Within HSEsol, BN (P42/mcm) is found to have a net magnetic moment μ of 0.00 μB per atom.
Within r2SCAN, lithium niobite (LiNbO₂) (R3m, rhombohedral) is found to have a rigidity modulus of 83 GPa and a Young's modulus of 213 GPa.
Ag₂Cu₉AuO₆ (P3̄m1, trigonal) was studied in r²SCAN+U, where its enthalpy of formation equals -0.48 eV/atom.
Be₂MnTe₃ (Imm2, orthorhombic) was studied in r²SCAN+rVV10, where its mass per unit volume equals 5.05 g/cc, its energy relative to the most stable decomposition products equals 38 meV atom⁻¹ and its energy of cohesion equals 3.58 eV/atom.
Within r2SCAN, Cu3As (P63/mmc) is found to have a rigidity modulus of 28.8 GPa and a Young's modulus of 80.6 GPa.
The (0001) surface of Sr2MgTeO6 (R-3) was studied in r2SCAN (remark: may be polar), where its surface energy equals 2.07 J m-2.
Mo₃Si₄O₈S₆ (P6̄2m, hexagonal) was studied in r²SCAN+rVV10, where its net magnetic moment μ equals 0.00 μB per atom.
Within r2SCAN, TaSiAs (P4/nmm) is found to have a mass per unit volume of 9.77 g/cc, an energy relative to the most stable decomposition products of -48 meV atom⁻¹, an energy of cohesion of 5.71 eV/atom and a DOS at E_F of 0.24 per eV per atom.
PbBiTe4 (R-3m) was studied in r²SCANh, where its enthalpy of formation equals -0.24 eV/atom.
T′-La2CuO4 (I4/mmm) was studied in r²SCAN+U with the gap of HSE06, with independent particles, where its k_film(365 nm) equals 0.60 and its refractive index n of the film at 365 nm equals 2.49.
HgCd3Se8 (R-3) was studied in r²SCAN+rVV10 (remark: with spin-orbit coupling), where its energy relative to the most stable decomposition products equals 42 meV atom⁻¹.
Within r2SCAN, YGe4 (Cmmm) is found to have a V/N of 20.4 Å³/atom.
Within r²SCAN+rVV10, a (201̄)-oriented surface of In₃AsSe₃ (Cm, monoclinic) (remark: may be polar) is found to have a surface energy of 0.57 J m-2.
YZrFe₄ (F4̄3m, cubic) was studied in r2SCAN, where its mass per unit volume equals 7.09 g/cc, its energy relative to the most stable decomposition products equals 34 meV atom⁻¹, its energy of cohesion equals 4.82 eV/atom and its DOS at E_F equals 0.31 per eV per atom.
CrSiS3 (R-3) was studied in HSE06, where its theoretical smallest direct gap equals 2.52 eV.
Ga₃AlN₄ (Pmn2₁, orthorhombic) was studied in r2SCAN, where its rigidity modulus equals 118 GPa and its Young's modulus equals 297 GPa.
PbRe₂O₆ (R3̄m, rhombohedral) was studied in r²SCAN+rVV10, where its bulk modulus K equals 113 GPa.
Within r2SCAN, half-Heusler LiMgP (F-43m) is found to have a V/N of 17.9 Å³/atom.
Within phonons alone in r²SCAN, at 300 K, InTi3N2 (P63/mmc) is found to have an electron λ_mfp (300 K, r2SCAN, any SOC correction applied) of 2.7 nm and an electron-phonon resistivity ρ_e-ph at T = 300 K of 76.73 μΩ·cm.
Ga₆GeAs₄Se₅ (C2, monoclinic) was studied in HSE06, where its theoretical smallest direct gap equals 1.49 eV.
Hf₂CH₂ (P3̄m1, trigonal) was studied in r2SCAN, where its r2SCAN resistivity of a square wire of width 8 nm at 300 K equals 31.0 μΩ·cm.
Within r²SCAN+U, Ni11O12 (P-3m1) is found to have a site magnetic moment (max.) of 1.69 μB, a μ_0M_s of 0.21 T, an abs(P(E_F)) of 48 % and an energy advantage of parallel spin alignment over the best alternative arrangement of -55 meV per magnetic atom.
Bi3Po2Te2 (R-3m) was studied in r²SCAN+rVV10, where its net magnetic moment μ equals 0.00 μB per atom.
Within r²SCAN+U, Cu5O2(PO4)2 (P-1) is found to have a lowest Γ-point optical vibrational wavenumber of 68 cm-1.